Calculated properties

amorphous SiO₂ with 4.1×10¹⁴ F atoms/cm², etch step (*O)SiF3 + H(g) → *O• + SiHF3(g) (H• breaking the last Si-O back bond, from the Si side; once the site has reacted with 2 HF), initial bond lengths at one Si site: Si–F 1.56, 1.57, 1.57 Å, Si–O 1.60 Å, cell area 1.45 nm²
functional: rev-vdW-DF2//r2SCAN+rVV10
remark: not checked against measurements; one patch of a glass that a learned potential made; one site of one small amorphous model; the surface is metastable, as it has a lower form
binding energy of the reactant on the surface before reaction (negative if bound): -0.08 eV

amorphous Si2N2O with 1.7 NH2, 3.4 OH and 3.4 NH per nm², etch step (*N)(*O)2Si(OH) + H2O(g) → (*N)(*O)Si(OH)2 + *OH (H2O breaking the Si-O back bond, with a neighbouring group of the surface as the proton's relay), at the Si that starts bonded to O at 1.62, O at 1.63, O at 1.63 and N at 1.71 Å, whose 1.63 Å bond breaks, 1.18 nm² cell
functional: rev-vdW-DF2//r2SCAN+rVV10
remark: not checked against measurements; one patch of a glass that a learned potential made; one site of one small amorphous model; the surface is metastable, as it has a lower form
initial-state adsorption energy E_ad (negative for binding): -0.93 eV
E(product) − E(separated reactants) at the best site found: -0.22 eV

clean AlN(0001) (2×2) Al-adatom surface, reaction NH2N(CH3)2(g) → NH2* + N(CH3)2* (dissociative adsorption; NH2 goes to the Al rest atom and N(CH3)2 to the Al adatom) at an adatom and the nearest rest atom (bare Al and bare Al), 1.00 nm² surface cell
functional: HSE06-D3(BJ)//r2SCAN+rVV10
remark: not checked against measurements
reactant E_ad (negative for exothermic adsorption): -1.87 eV
relative energy of the product (non-interacting reactants taken as zero): -4.69 eV

TiN(111), with a full layer of NH in the places of the next N, reaction N-H* + SiH3(NiPr2) → N-SiH3* + HNiPr2 (first ligand exchange), surface cell area 0.93 nm²
functional: rev-vdW-DF2//r2SCAN+rVV10
remark: not checked against measurements
pre-reaction adsorption energy, negative when bound: -0.46 eV
E(separated products) − E(separated reactants): -0.78 eV
reaction energy excluding product desorption (separated reactants to adsorbed products): -1.15 eV
E_des of the gaseous product: 0.37 eV

H-terminated Si(100)-(2×1) (one H per dimer atom), etch step (*Si)2(*SiH)SiH + I(g) → (*Si)2(*SiH)Si• + HI(g) (I• taking H), 1.18 nm² supercell
functional: HSE06-D3(BJ)//r2SCAN+rVV10
remark: not checked against measurements; its electronic state is in doubt; the gas has taken charge in one state, which semilocal DFT tends to put too low; without the halogen atom's spin-orbit coupling
initial-state adsorption energy E_ad (negative for binding): -0.51 eV

AlOF (amorphous), ligand transfer F* + GeCl4 → Cl* + GeFCl3, which hands Cl to a top Al atom (originally bonded to 4 F and 2 O), surface unit cell of 1.39 nm²
functional: HSE06-D3(BJ)//r2SCAN+rVV10
remark: not checked against measurements; one site of one small amorphous model; the starting site has a lower form
binding energy of the reactant on the surface before reaction (negative if bound): -0.62 eV
energy of reaction between the separated reactants and the separated products: 0.37 eV
E(adsorbed products) − E(separated reactants): -0.64 eV
desorption energy (E_des) of the gas-phase product: 1.01 eV

hydroxylated α-Al₂O₃(0001), with 15.3 bridging OH per nm², reaction O-H* + SiF4 → O-SiF3* + HF (first ligand exchange), 1.37 nm² surface cell
functional: HSE06-D3(BJ)//r2SCAN+rVV10
remark: not checked against measurements; includes a rearrangement of the surface
reactant E_ad (negative for exothermic adsorption): -0.84 eV

bare Co(0001), reaction SiH4 → SiH3* + H* (dissociative adsorption), 0.84 nm² cell
functional: rev-vdW-DF2//r2SCAN+rVV10
remark: not checked against measurements
pre-reaction adsorption energy, negative when bound: -1.84 eV
energy change on going from the separated reactants to the product: -2.04 eV
E(product, best site found) − E(separated reactants): -2.09 eV